Computed values

crystal	symmetry	method	formation enthalpy [eV atom⁻¹]
GeCSi4	P-1	PET-OMAD-S (machine-learned potential)	0.10
LaYAl2O6	R32	PBE	-3.26